At the DFT-r2SCAN level, tetragonal Hf1 N4 Y4 [I4/m] shows a shear modulus of elasticity of 88 GPa and a Young's modulus of 219 GPa.